Calculated properties

Q: What does a mean-field microkinetic model on r2SCAN+rVV10//rev-vdW-DF2 (worse than guessing on published processes) give for thermal ALD of Ti<sub>5</sub>Si<sub>3</sub> on Si/Ti-terminated Ti<sub>5</sub>Si<sub>3</sub>(0001) using Ti(C<sub>6</sub>H<sub>6</sub>)<sub>2</sub>, SiHCl<sub>3</sub> and H<sub>2</sub> in sequence (doses: 10 Pa for 2 s then 100 Pa for 10 s then 100 Pa for 10 s, with 5 s purges) (remark: this model missed its lab check; growth from the precursor alone may be false; the model has no sink for the precursor's carbon, so any that stays limits growth; some by-products' volatility is assumed; no growth of Ti5Si3; that may be false, as this functional puts deposition too far uphill; the lack of growth may be false, as a ligand can't leave in the model)?
A: The net growth per cycle (GPC) of Si at 200 °C is 0.00 atoms/nm² and the net growth per cycle (GPC) of Ti at 200 °C is 0.00 atoms/nm².

Q: What does a mean-field microkinetic model on r2SCAN+rVV10//rev-vdW-DF2 (worse than guessing on published processes) give for thermal ALD of TiSi2 on Si-terminated C49-TiSi2(021) (axes a < c < b) from Ti(N(CH3)2)2Cl2, then SiCl4, then H2 (doses: 10 Pa for 2 s then 100 Pa for 10 s then 100 Pa for 10 s, with 5 s purges) (remark: this model missed its lab check; growth from the precursor alone may be false; the model has no sink for the precursor's carbon, so any that stays limits growth; no growth of TiSi2, with solid TiN favoured; that may be false, as this functional puts deposition too far uphill; not yet steady)?
A: The net growth per cycle (GPC) of Si at 200 °C is 0.0067 atoms/nm² and the net growth per cycle (GPC) of Ti at 200 °C is 0.013 atoms/nm².